First-principles data

| compound | symmetry | case | functional | remark | result | experiment |
|---|---|---|---|---|---|---|
| SrInAl2As | P3m1, no. 156 | P replacing As, on 1 of 6 sublattice sites | GGA-PBEsol | - | electronic DOS in a window of about ±0.4 eV centered on the Fermi energy 0.384 states/eV per atom | - |
| La3Al11 | Immm, no. 71 | Hf replacing La (site 1 of 2), dopant: Hf, 11.1% | SCAN | - | electronic DOS in a window of about ±0.4 eV centered on the Fermi energy 0.377 states/eV per atom | - |
| ZnGePAs | R3m, no. 160 | Ga replacing Zn, on 1 of 7 sublattice sites | GGA-PBE | - | electronic DOS in a window of about ±0.4 eV centered on the Fermi energy 0.237 states/eV per atom | - |
| GeSiCSn | R3m, no. 160 | Sb replacing Ge (3-fold site), on 1 of 8 sublattice sites | GGA-PBE | - | electronic DOS in a window of about ±0.4 eV centered on the Fermi energy 0.198 states/eV per atom | - |
| Fe2NiB3 | Cmcm, no. 63 | Mn replacing Fe (site 1 of 2), dopant: Mn, 12.5% | r2SCAN+rVV10 | - | electronic DOS in a window of about ±0.4 eV centered on the Fermi energy 0.394 states/eV per atom; spin polarization around the Fermi energy -25.79 %; total magnetization of the cell 14.11 μB; largest atomic spin magnetic moment 2.069 μB | - |
| TiVSi4 | F222, no. 22 | - | SCAN | - | electronic DOS in a window of about ±0.4 eV centered on the Fermi energy 0.328 states/eV per atom | - |
| HfTi2C3 | P-3m1, no. 164 | neutral vacant Ti site, 24-atom supercell | r²SCAN | - | electronic DOS in a window of about ±0.4 eV centered on the Fermi energy 0.268 states/eV per atom | - |
| NbWS2Se2 | P-6m2, no. 187 | - | LDA | doubtful | electronic DOS in a window of about ±0.4 eV centered on the Fermi energy 0.399 states/eV per atom | - |
| β-AlCo | - | - | r2SCAN+rVV10 | - | electronic DOS in a window of about ±0.4 eV centered on the Fermi energy 0.455 states/eV per atom; Voigt–Reuss–Hill shear modulus 136.9 GPa; VRH-averaged elastic modulus E 335.2 GPa; VRH Poisson's ratio 0.225; polycrystalline P-wave velocity 7.768 km/s; transverse wave speed c_T in a polycrystalline solid 4.629 km/s | Young's modulus = 294 GPa (B2) |
| ordered Ta0.8Nb0.2N | P-6m2, no. 187 | Zr replacing Nb, on 1 of 4 sublattice sites | r2SCAN+SOC | doubtful | electronic DOS in a window of about ±0.4 eV centered on the Fermi energy 0.118 states/eV per atom | - |
| IrRu3Rh6Ni2Al12 | Fmm2, no. 42 | - | GGA-PBE | - | electronic DOS in a window of about ±0.4 eV centered on the Fermi energy 0.297 states/eV per atom; formation energy referenced to the Pmmm phases of Ru2Rh3NiAl6 and Ir2Rh3NiAl6 -9.299 meV atom⁻¹ | - |
| InBP2 | R3m | under -1% of biaxial strain in the (0001) plane (on the ordered crystal's own axes) | PBE+D3 | - | electronic DOS in a window of about ±0.4 eV centered on the Fermi energy 0.102 states/eV per atom | - |
| ordered Zr0.5Ti0.5Si | Pmc2_1, no. 26 | neutral Zr-on-Ti antisite defect, 32-atom supercell | GGA-PBE | - | electronic DOS in a window of about ±0.4 eV centered on the Fermi energy 0.353 states/eV per atom | - |
| Th3B2C3 | P2/m, no. 10 | - | r²SCAN | - | electronic DOS in a window of about ±0.4 eV centered on the Fermi energy 0.347 states/eV per atom | - |
| Zr5AlSn3 | P63/mcm | - | LDA | - | electronic DOS in a window of about ±0.4 eV centered on the Fermi energy 0.599 states/eV per atom | - |
| W2MoSi6 | Fmmm, no. 69 | Cr replacing W, on 1 of 6 sublattice sites | r²SCAN | - | electronic DOS in a window of about ±0.4 eV centered on the Fermi energy 0.101 states/eV per atom | - |
| θ-tantalum nitride | P-6m2, no. 187 | - | WC | - | electronic DOS in a window of about ±0.4 eV centered on the Fermi energy 0.054 states/eV per atom | - |
| TaNbC2 | Pmm2 | - | LAK | - | electronic DOS in a window of about ±0.4 eV centered on the Fermi energy 0.711 states/eV per atom | - |
| TaSiC2 | P63mc | - | LDA | - | electronic DOS in a window of about ±0.4 eV centered on the Fermi energy 0.358 states/eV per atom | - |
| Co3NiSi8 | Pm-3m | - | LDA | - | electronic DOS in a window of about ±0.4 eV centered on the Fermi energy 0.283 states/eV per atom | - |
| TiZr2N3 | P-3m1, no. 164 | neutral interstitial B atom, 24-atom supercell | optB88-vdW | - | electronic DOS in a window of about ±0.4 eV centered on the Fermi energy 0.372 states/eV per atom | - |
| Ir2Zn11 | I-43m | Ni substituting for Ir, 1 in 4 | LAK | - | electronic DOS in a window of about ±0.4 eV centered on the Fermi energy 0.233 states/eV per atom | - |
| WC-type NbN | P-6m2 | C substituting for N, 1 in 18 | GGA-PBEsol | - | electronic DOS in a window of about ±0.4 eV centered on the Fermi energy 0.186 states/eV per atom | - |
| CrVS4 | P-6m2 | neutral Cr-on-V antisite, 24-atom cell | LDA | - | electronic DOS in a window of about ±0.4 eV centered on the Fermi energy 0.371 states/eV per atom; largest atomic spin magnetic moment 0.004 μB | - |
| pyrite-type ruthenium dioxide | - | neutral vacant Ru site, 24-atom supercell | GGA-PBEsol | - | electronic DOS in a window of about ±0.4 eV centered on the Fermi energy 0.624 states/eV per atom | - |
| C15 CaAl2 | Fd-3m, no. 227 | Sn replacing Al, on 1 of 16 sublattice sites | GGA-PBE | - | electronic DOS in a window of about ±0.4 eV centered on the Fermi energy 0.490 states/eV per atom | - |
| PdAu | R-3m, no. 166 | Pt replacing Au, +1% (0001) biaxial strain ({111} of the parent cubic lattice), 6.25% Pt-doped | LDA | doubtful | electronic DOS in a window of about ±0.4 eV centered on the Fermi energy 0.748 states/eV per atom | - |
| TaWMoN3 | R3, no. 146 | +0.75% biaxial strain in the (0001) plane | GGA-PBE | - | electronic DOS in a window of about ±0.4 eV centered on the Fermi energy 0.507 states/eV per atom | - |
| ordered Ge0.125Si0.875 | R3, no. 146 | Bi replacing Ge, on 1 of 4 sublattice sites | rSCAN | - | electronic DOS in a window of about ±0.4 eV centered on the Fermi energy 0.158 states/eV per atom | - |
| η2-AlCu | - | - | r²SCAN | - | electronic DOS in a window of about ±0.4 eV centered on the Fermi energy 0.184 states/eV per atom | - |
| α-Ti | P63/mmc | Hf substituting for Ti, 1 in 36 | GGA-PBE | - | electronic DOS in a window of about ±0.4 eV centered on the Fermi energy 1.262 states/eV per atom | - |
| Co3Fe3P4 | Pmm2, no. 25 | - | GGA-PBE | - | electronic DOS in a window of about ±0.4 eV centered on the Fermi energy 0.818 states/eV per atom; spin polarization around the Fermi energy -55.11 %; largest atomic spin magnetic moment 1.505 μB | - |